Computed values

Compound; Symmetry; System; Method; Result
TiWCu₄; #216; -; DFT-PBE; average volume per atom 13 Å³ per atom
Ta₃VO₁₀; #38; under biaxial strain of +0.8% in the (001) plane; DFT-PBEsol; "E_strained − E_unstrained 1.106 meV atom⁻¹; avg. in-plane stress (+ = tension) 1.355 GPa"
AgNiF₄; #14; -; PBE+U; calculated E_CBM − E_VBM over the mesh k-points only (may exceed the true E_g, taken as 0 if below 0.1 eV) 0.13 eV
delta′-NbN; P63/mmc; -; DFT (LDA); "electronic density of states near the Fermi level (within about 0.2 eV) 0.320 states/eV per atom; average electron speed at the Fermi level 4.094 10⁵ m/s"